Calculated properties

W_Ru at the Σ5 (310)[001] STGB of CsCl-type RuAl, substituting for Ru 1.7 Å from the boundary plane, one solute atom per 0.84 nm² by r²SCAN (remark: not checked against measurements) → E_seg relative to a substitutional site in bulk RuAl (negative if bound) -0.22 eV